First-principles data

intralayer interstitial Fe in free-standing monolayer WS2 (2H phase) by rev-vdW-DF2 (remark: the same atoms are lower as another defect; one charge is never the lowest in HSE06 (negative U); such values missed their lab check) => (0/+1) CTL above the VBM 0.63 eV, (0/+1) CTL below the CBM 1.23 eV, (+1/0) transition level referenced to vacuum -5.29 eV, (−1/0) CTL above the VBM 1.08 eV, (−1/0) CTL below the CBM 0.79 eV, (0/-1) transition level referenced to vacuum -4.85 eV
m-hafnium dioxide, molybdenum interstitial defect, total magnetization (μB): 1 for q = +5, 2 for q = +4 by r2SCAN (remark: the spin is unsure; an unsure charge correction; this method missed its lab check) => (+4/+5) CTL above the VBM 0.70 eV, (+4/+5) CTL below the CBM 3.88 eV
AlN (aluminum nitride), germanium atom occupying a nitrogen lattice site, total magnetization (μB): 1 for q = +4, 2 for q = +3 by r2SCAN (remark: one charge is never the lowest (negative U); an unsure charge correction; this method missed its lab check) => (+3/+4) CTL above the VBM 0.08 eV, (+3/+4) CTL below the CBM 4.82 eV
W-substitutional In in freestanding ML 2H-WSe2 by rev-vdW-DF2 (remark: such values missed their lab check) => (0/+1) CTL above the VBM -0.07 eV, (0/+1) CTL below the CBM 1.67 eV, (+1/0) transition level referenced to vacuum -5.38 eV, (−1/0) CTL above the VBM 0.91 eV, (−1/0) CTL below the CBM 0.69 eV, (0/-1) transition level referenced to vacuum -4.41 eV
Mn substituting for Hf in free-standing monolayer 1T-HfS2 by r2SCAN+rVV10+SOC (remark: such values missed their lab check) => (0/+2) CTL above the VBM -0.61 eV, (0/+2) CTL below the CBM 2.17 eV, (+2/0) transition level referenced to vacuum -7.25 eV
Sb-for-Se substitution in a freestanding monolayer of InSe by dielectric-dependent range-separated hybrid r2SCAN (remark: such values missed their lab check) => (0/+1) CTL above the VBM 0.44 eV, (0/+1) CTL below the CBM 2.73 eV, (+1/0) transition level referenced to vacuum -6.50 eV, (−1/0) CTL above the VBM 1.53 eV, (−1/0) CTL below the CBM 1.64 eV, (0/-1) transition level referenced to vacuum -5.41 eV
Ge at the Se site of monolayer GeSe in its puckered, phosphorene-type phase (free-standing) by dielectric-dependent range-separated hybrid r2SCAN (remark: the defect holds the carrier little better than the perfect sheet does; an unsure charge correction; a charge is only barely stable; such values missed their lab check) => (−2/−1) CTL above the VBM 2.30 eV, (−2/−1) CTL below the CBM 0.35 eV, (-1/-2) transition level referenced to vacuum -3.21 eV
interstitial O in amorphous InGaZnO4 of low density (5.24 g/cm³), at a site where it rests at charge 0 as a peroxide ion, with O bonded to Ga at 1.87 Å, Zn at 2.11 Å, and O bonded to Ga at 1.91 Å, In at 2.54 Å by HSE06 (remark: a learned potential made the glass; not checked against measurements, and a related check on crystals missed; one site in one model) => (−2/0) CTL above the VBM 1.18 eV
Mn on Mo's site in free-standing monolayer 2H-MoSe2 by rev-vdW-DF2 (remark: such values missed their lab check) => (−2/−1) CTL above the VBM 2.19 eV, (−2/−1) CTL below the CBM -0.70 eV, (-1/-2) transition level referenced to vacuum -3.34 eV
a vacancy of Mo beside an adatom of H in free-standing monolayer 2H-MoS2 by dielectric-dependent range-separated hybrid r2SCAN (remark: such values missed their lab check) => (0/+1) CTL above the VBM 0.72 eV, (0/+1) CTL below the CBM 2.04 eV, (+1/0) transition level referenced to vacuum -5.94 eV, (−1/0) CTL above the VBM 1.60 eV, (−1/0) CTL below the CBM 1.16 eV, (0/-1) transition level referenced to vacuum -5.06 eV
baddeleyite (zirconium oxide), boron atom occupying an oxygen lattice site, Wyckoff position 4e, coordinated by 3 Zr and 1 O at an average distance of 2.21 Å by r2SCAN with HSE06 band edges (remark: a charge may not be stable; the host's gap may be too narrow) => (0/+1) CTL above the VBM 4.31 eV, (0/+1) CTL below the CBM 0.90 eV, (−1/0) CTL above the VBM 4.35 eV, (−1/0) CTL below the CBM 0.86 eV
GaAs (gallium(III) arsenide), manganese atom occupying a gallium lattice site, total magnetization (μB): 4 for q = 0, 5 for q = -1 by r2SCAN (remark: depends on the cell's size; this method missed its lab check) => (−1/0) CTL above the VBM 0.15 eV, (−1/0) CTL below the CBM 0.81 eV; vs measured: GaAs (F-43m): defect level above the valence band 0.109 eV (for Mn, acceptor), defect level above the valence band 0.11 eV (for Mn, acceptor)
oxygen interstitial (O_i) in a-In-Ga-Zn-O with In:Ga:Zn = 1:3:6, at a site where it relaxes in charge state 0 to a peroxide ion, with O–Zn bonds of 1.96 and 1.98 Å on one O and 2.01 and 2.07 Å on the other by HSE06 (remark: a learned potential made the glass; not checked against measurements, and a related check on crystals missed; one site in one model; includes a lasting rearrangement of the glass) => (−2/0) CTL above the VBM 1.62 eV
wurtzite GaN (space group P63mc), Nb on Ga's site, net spin 1 μB at charge +1 and 2 μB at charge 0 by DD-r2SCAN => (0/+1) CTL above the VBM 3.18 eV, (0/+1) CTL below the CBM 0.51 eV
4H-silicon carbide, tungsten interstitial defect, lowest-energy configuration for each charge state by r2SCAN (remark: not checked against measurements) => (0/+1) CTL above the VBM 1.51 eV, pressure derivative of the (+1/0) level position above the valence-band maximum -2 meV/GPa, shift per unit pressure of the (+1/0) trap depth measured from the conduction band edge, EC − ET 5 meV/GPa
ferroelectric lithium tantalate (space group R3c, #161), sodium atom occupying a tantalum lattice site by r2SCAN with HSE06 band edges (remark: the host's gap is unsure; the carriers probably lie mostly on the host's atoms) => (+3/+4) CTL above the VBM 1.19 eV, (+3/+4) CTL below the CBM 4.24 eV, (−2/−1) CTL above the VBM 1.68 eV, (−2/−1) CTL below the CBM 3.76 eV, (−4/−2) CTL above the VBM 1.71 eV, (−4/−2) CTL below the CBM 3.72 eV
α-aluminium oxide, nitrogen atom occupying an oxygen lattice site by G0W0@r2SCAN + r2SCAN relaxation energies (remark: the host's gap may be too narrow; not converged with the cell's size; not checked against measurements) => (−1/0) CTL above the VBM 3.71 eV
HfZrO4 (HZO) (space group P-1, #2), silicon atom occupying a zirconium lattice site, ordered phase of the alloy by DD-RSH-CAM (remark: the carriers may be the host's own; a charge may not be stable) => (+2/+4) CTL above the VBM 1.26 eV, (+2/+4) CTL below the CBM 5.26 eV, (0/+2) CTL above the VBM 2.00 eV, (0/+2) CTL below the CBM 4.52 eV
beta-silicon nitride, zinc atom occupying a silicon lattice site, total magnetization (μB): 1 for q = -1, 0 for q = -2 by DD-r2SCAN => (−2/−1) CTL above the VBM 2.08 eV, (−2/−1) CTL below the CBM 4.87 eV
GeSi3 (space group P-4m2), Ni on Ge's site, an ordered alloy by DD-RSH-CAM (remark: less sure for a partly filled d or f shell; a charge may not be stable; this method missed its lab check) => (−2/−1) CTL above the VBM 0.87 eV, (−2/−1) CTL below the CBM 0.03 eV
Pb2ZrTiO6 (PZT 50/50) (space group R3m, #160), carbon interstitial defect by r2SCAN with HSE06 band edges (remark: a lower state may be missing; the host's gap is unsure) => (−2/+4) CTL above the VBM 2.53 eV, (−2/+4) CTL below the CBM 1.35 eV
hexagonal lanthanum(III) oxide (space group P-3m1, #164), lead atom occupying a lanthanum lattice site by r2SCAN with HSE06 band edges (remark: spin-orbit coupling matters here, and is left out; r2SCAN misplaces the host's 4f levels; the host's gap may be too narrow; this method missed its lab check) => (−1/+1) CTL above the VBM 1.75 eV, (−1/+1) CTL below the CBM 3.54 eV
rutile GeO2 (space group P42/mnm), Mo on Ge's site by r2SCAN with HSE06 band edges (remark: less sure for a partly filled d or f shell; the host's gap may be too narrow) => (+1/+2) CTL above the VBM 1.02 eV, (+1/+2) CTL below the CBM 2.73 eV, (0/+1) CTL above the VBM 2.76 eV, (0/+1) CTL below the CBM 1.00 eV
P at the S site of monolayer SnS in its puckered, phosphorene-type phase (free-standing) by r2SCAN+rVV10 (remark: an unsure charge correction; such values missed their lab check) => (+1/+2) CTL above the VBM -0.48 eV, (+1/+2) CTL below the CBM 2.35 eV, (+2/+1) transition level referenced to vacuum -5.43 eV
α-quartz silicon dioxide, palladium interstitial defect by HSE06 (remark: a lower state may be missing; less sure for a partly filled d or f shell; a charge may not be stable; the host's gap may be too narrow; this method missed its lab check) => (−1/0) CTL above the VBM 6.83 eV, (−1/0) CTL below the CBM 0.99 eV, (−2/−1) CTL above the VBM 6.99 eV, (−2/−1) CTL below the CBM 0.83 eV
vanadium-for-zirconium substitution in an isolated 1T-phase ZrS2 monolayer by rev-vdW-DF2 (remark: such values missed their lab check) => (−1/0) CTL above the VBM 0.79 eV, (−1/0) CTL below the CBM 0.34 eV, (0/-1) transition level referenced to vacuum -5.80 eV, (−2/−1) CTL above the VBM 1.41 eV, (−2/−1) CTL below the CBM -0.27 eV, (-1/-2) transition level referenced to vacuum -5.19 eV
zinc blende SiGe (space group F-43m, #216), vanadium interstitial defect, ordered-alloy cell, spin magnetization 2 μB with defect charge +1 and 1 μB with defect charge 0, defect charge +1 taken in a metastable atomic arrangement by r2SCAN (remark: the spin is unsure; this method missed its lab check) => (0/+1) CTL above the VBM 0.54 eV, (0/+1) CTL below the CBM 0.24 eV
Se substituting for Zr in free-standing monolayer 1T-ZrSe2 by r2SCAN+rVV10+SOC (remark: one charge is never the lowest in HSE06 (negative U); such values missed their lab check) => (−1/0) CTL above the VBM 1.06 eV, (−1/0) CTL below the CBM -0.37 eV, (0/-1) transition level referenced to vacuum -4.78 eV, (−2/−1) CTL above the VBM 0.80 eV, (−2/−1) CTL below the CBM -0.11 eV, (-1/-2) transition level referenced to vacuum -5.03 eV
diamond (carbon), aluminum on a lattice site complexed with a vacancy, lowest-energy configuration for each charge state by DD-r2SCAN => (−1/0) CTL above the VBM 1.48 eV, pressure derivative of the (0/-1) level position above the valence-band maximum 0 meV/GPa, shift per unit pressure of the (0/-1) trap depth measured from the conduction band edge, EC − ET 6 meV/GPa
an extra Ru atom in amorphous Ga2O3, mean over cells' lowest sites by r2SCAN+rVV10 on r2SCAN geometries (remark: not checked against measurements; a learned potential made the glass; an electronic state is unsure; charge or spin leaves the guest in some cells) => (+1/+2) CTL above the VBM 1.93 eV
Ge (germanium), titanium on a lattice site, total magnetization (μB): 0 for q = 0, 1 for q = -1 by r2SCAN (remark: this method missed its lab check) => (−1/0) CTL above the VBM 0.36 eV, (−1/0) CTL below the CBM 0.08 eV; vs measured: Ge (Fd-3m): defect level above the valence band 0.028 eV (for Ti, single acceptor 0/-, substitutional, corrected for Poole-Frenkel effect, DLTS), defect level above the valence band 0.028 eV (for Ti, single acceptor, 0/-, substitutional, corrected for Poole-Frenkel effect, DLTS)
rhombohedral yttrium oxyfluoride (space group R-3m, #166), carbon atom occupying an yttrium lattice site by G0W0@r2SCAN + r2SCAN relaxation energies (remark: a charge may not be stable; the host's gap may be too narrow; not converged with the cell's size; not checked against measurements) => (−2/−1) CTL above the VBM 5.91 eV